DFT results

C8H20ClLiO8 [C2/c] by r2SCAN+rVV10 shifted to the HSE06 gap => RI (long-wavelength limit) 1.53, ε_∞ 2.35, index of refraction n for 589 nm light 1.54, optical anisotropy Δn in the long-wavelength limit 0.018, refractive-index anisotropy at 589 nm 0.018, constringence 78
intermetallic V6NiAu [Pm-3] by r²SCAN => plasma frequency 2.46 eV, Fermi velocity v_F (rms) 1.77 ×10⁵ m/s, λ × ρ_0 16.2 ×10⁻¹⁶ Ω m²